monoclinic hafnium oxide (P21/c), Zr-vacancy pair (Zr_Hf–V_O), charge +1, spin 1/2, on the O site with 3 Hf at a mean 2.08 Å, about C1 symmetry, nucleus: Zr with 6 O at 2.03 to 2.24 Å, part of the defect and with the most spin; r²SCAN on HSE06 geometries; CQ(⁹¹Zr) -56.6 MHz; site spin magnetisation (Voronoi-cell integration) 0.289 electrons
IrCp(CO)2 adsorbed on Ir(211) precovered with 7.7 O per nm², 1.82 nm² cell; rev-vdW-DF2 (remark: this method missed its lab check on clean surfaces; an adsorbed state may be short-lived; an adsorbate's ring lies on the surface, and has nearly left its metal; a pose with a barely broken bond is lower; it may split as it lands); adsorption energy penalty vs. the clean surface (positive = weaker binding) 2.77 eV
reaction Mo(N(CH3)2)4* → Mo(CH3NCH2)(N(CH3)2)3* + H* on Si-terminated Mo5Si3(110); optB88-vdW//rev-vdW-DF2 (remark: the same calculation in rev-vdW-DF2 missed its lab check); intrinsic activation energy of the surface step, from the adsorbed reactant 1.05 eV; transition-state energy referenced to the vapour-phase reactant -1.54 eV
cubic cobalt disilicide (Fm-3m), free-standing (110) slab, 1.13 nm thick,, 6 atomic layers, with 5 N atoms/nm² adsorbed in an ordered layer on the top face; PBEsol on rescaled r²SCAN geometries (remark: this method missed its lab check on elements' work functions); work function Φ averaged over both faces 5.24 eV
amorphous InGaZnO4 with 6.9 OH per nm², band of the Al-O stretch of OH bonded to Al and In (mixed with the Al-O stretch of O bonded to Al and two Zn; one mode per cell) at the reacting site after the step O-H* + O-AlCl2* → (O)2AlCl* + HCl (earlier: AlCl3 monomer binds at O-H and loses Cl as HCl), 1.2 nm² cell; r²SCAN+rVV10 (remark: not checked against measurements; one small patch, and a learned potential made the glass; other bonds also changed, which the equation doesn't show; the product may have lower forms); infrared band strength per cell for out-of-plane polarisation 8.6 km/mol
amorphous 3:2:1 indium-gallium-zinc oxide, O atom (bonded to 3 In and 1 Ga; 3.78 Å from the defect) at interstitial H (charge -1; as a hydroxyl; nearest metals Ga at 2.4 Å, Ga at 2.5 Å, Zn at 2.5 Å, In at 2.7 Å and In at 2.7 Å); LAK on r²SCAN geometries (remark: such values missed their lab check; a learned potential made the glass; it may ionize in a larger cell; metals trap two of the electrons, and in HSE06 such forms are almost never as stable as charge +1; the sign means little, as η is near 1); C_Q(¹⁷O) -1.36 MHz
orthorhombic Sb2Se3 (Pnma), interstitial W; r²SCAN+rVV10 with HSE06 band edges (remark: a lower state may be missing; spin-orbit coupling matters here, and is left out; less sure for a partly filled d or f shell; a charge may not be stable; an unsure finite-size correction); (+5/+6) charge transition level above the VBM 0.26 eV; (+5/+6) charge transition level below the CBM 1.15 eV
orthorhombic iridium monosilicide (Pnma), migration of the I interstitial, at rest I takes a site of Si and pushes that atom out, in the fastest direction, along [001]; RPBE + harmonic transition-state theory on rescaled r²SCAN geometries and vibrations (remark: not checked against measurements; the lowest interstitial has a host atom off its site, which may take a high barrier to reach; the small cell strains the interstitial, raising its energy; the small cell strains the saddle, raising its energy; one saddle of the network is mostly a move of host atoms, with an assumed prefactor; a lower path may have been missed; most of the impurity would be trapped at vacancies, so a measured diffusivity would be lower; reaching this path from the most stable site may cost more); log10 of the diffusion coefficient in m²/s at 100 °C -40.8; log10 of the diffusion coefficient in m²/s at 400 °C -25.8; log10 of the diffusion coefficient in m²/s at 800 °C -18.9; diffusion activation energy Q (from the slope of the Arrhenius plot at 400 °C) 2.49 eV; log10 of the diffusion pre-exponential factor D0 (m²/s) at 400 °C -7.2
P in place of Co at the CoSi(001) (B20) / TiN(111) (N-terminated) coincidence interface, substituting for Co 0.9 Å from the interface plane, one solute atom per 1.15 nm², matched at 6:15 surface cells, rotated by 0°, TiN strained by 1.5% and -2.4%; DFT (r2SCAN) (remark: not checked against measurements; an idealized interface, with no sites tried inside the TiN; r2SCAN probably overstates its magnetism; may not be fully relaxed; the host has moments that may be an artifact; the interface was relaxed in a higher electronic state); segregation energy relative to a substitutional site in bulk CoSi (negative = favorable segregation) -3.50 eV
tetragonal diplatinum silicide (I4/mmm), free-standing [100] NW (diameter 0.77 nm), 12 atoms per repeat, as Pt8Si4, 300 K, current along the wire; RPBE on rescaled r²SCAN geometries (remark: not checked against measurements); ballistic conductance at E − EF = -0.2 eV 2.86 G₀; ballistic conductance at E − EF = -0.1 eV 1.37 G₀; ballistic conductance at E − EF = +0.1 eV 1.52 G₀; ballistic conductance at E − EF = +0.2 eV 1.14 G₀
W on Ga's site with added H near the interface of amorphous Al2O3 on β-Ga2O3(-201), 7.0 Å into the β-Ga2O3 from interface 1; hybrid DFT (HSE06) (remark: one site in one model; the passivant doesn't stay bonded at the defect; its depth differs with its charge; not checked against measurements); (+4/+3) trap energy level above the β-Ga2O3 valence band (ET − EV) 1.68 eV; (+3/+2) trap energy level above the β-Ga2O3 valence band (ET − EV) 2.56 eV; (+2/+1) trap energy level above the β-Ga2O3 valence band (ET − EV) 3.58 eV
amorphous 4:2:3 indium-gallium-zinc oxide, O atom (bonded to 2 In, 1 Ga and 1 Zn; 2.90 Å from the defect) at an O vacancy holding one H (charge -1; as H on metal; the missing O was bonded to 1 In, 1 Ga and 2 Zn; nearest metals Ga at 1.7 Å, Zn at 1.9 Å, Zn at 1.9 Å, In at 2.6 Å and Ga at 3.2 Å); DFT (r2SCAN) (remark: such values missed their lab check; a learned potential made the glass; metals trap two of the electrons, and in HSE06 such forms are almost never as stable as charge +1); C_Q(¹⁷O) -2.14 MHz; asymmetry parameter η of the electric field gradient tensor 0.48
InAlP2 (P-4m2) with Te on 3.12% of the P sites (6.8×10²⁰ cm⁻³), ordered alloy, periodic array of neutral dopants, at the undoped r2SCAN lattice, no spin-orbit coupling; LAK on r²SCAN geometries (remark: not checked against measurements); EF relative to the CB edge (undoped host, rigid bands, equal number of added electrons) 0.248 eV; D(EF) for rigid bands of the pure host at matched electron density 5.2e+21 per eV per cm³
(110) surface of molybdenum, initially bare, with 4.8 sulfur atoms added per square nanometer, recoil ejection of S from the surface, kick along the outward normal to the S atom, which has 3 S-Mo bonds to the surface and is outermost, 0.84 nm² cell at 0 K; r²SCAN molecular dynamics (remark: not checked against measurements); estimated kinetic energy remaining in the outward motion of S once free of the surface, given a recoil of 6.297 eV 0.17 eV; estimated kinetic energy remaining in the outward motion of S once free of the surface, given a recoil of 8.494 eV 2.48 eV
ordered Hf0.5Zr0.5O2 (Pc), La-N pair (La_Zr–N_O), polar orthorhombic phase, Hf and Zr in alternate (001) planes, charge +2, on the O site with 2 Hf at 2.04 to 2.13 Å and 1 Zr at 2.17 Å; DFT (r2SCAN); Bader atomic charge at a single O site (distance to defect centre: 2.2 Å) -0.89 e; Bader atomic charge at a single O site (distance to defect centre: 2.4 Å) -1.33 e; partial charge q from Bader analysis of one Hf atom 2.5 Å away from the defect center, the lower in signed value of 2 types there 2.53 e; q_Bader(Hf) for one atom 2.5 Å from the defect center (higher of 2 distinct values at this distance) 2.61 e; Bader atomic charge at a single O site (distance to defect centre: 2.5 Å) -1.35 e; Bader atomic charge at a single O site (distance to defect centre: 2.7 Å) -1.30 e
adsorbate-free Al(111), band of the antisymmetric N-C stretch of CH3 bonded to N (mixed with the rock of CH3 bonded to N; the lower in wavenumber of 2 such; one mode per cell) at the reacting site before the step SiMe3* → SiMe2* + Me* (earlier: SiMe3(NMe2) dissociates at its bond to NMe2), 1.1 nm² cell; r²SCAN+rVV10 (remark: not checked against measurements); infrared band strength per cell for out-of-plane polarisation 0.0 km/mol